Computed values

NiAs-type CrSe (P63/mmc) / r2SCAN / formation energy: -0.69 eV per atom
Ag2HgGeSeS3 (Cm) / r2SCAN / formation energy: -0.28 eV per atom
molybdenite (MoS2) (P63/mmc) / r²SCAN+rVV10 / formation energy: -0.99 eV per atom [experiment: formation enthalpy = -64.96 kcal/mol]
Nb2Pt3 (Immm) / r2SCAN / formation energy: -0.72 eV per atom
Gd0.375Lu0.625TaO4 (P2/c), randomly mixed alloy / r2SCAN / formation energy: -3.52 eV per atom
Mg0.875Zn0.125GeP2 (I-42d), randomly mixed alloy / r2SCAN / formation energy: -0.38 eV per atom
Pb0.057Ge0.943Te (R3m), randomly mixed alloy / r²SCAN+rVV10 / formation energy: -0.06 eV per atom
Sc2.5Zr2.5Si3 (P63/mcm), randomly mixed alloy / r2SCAN / formation energy: -0.83 eV per atom